First-principles data

When the AuClTe2(010) surface in #8 (4.0 Å film) is calculated with vdW-DF2 (remark: doubtful: it includes the strain energy of another functional's geometry), the E_surf is 0.33 J/m^2.